Task: estimate the PBEsol+D3(BJ) result for SrGe3Si [I4mm, tetragonal].
Answer: V/N 20.4 Å³ per atom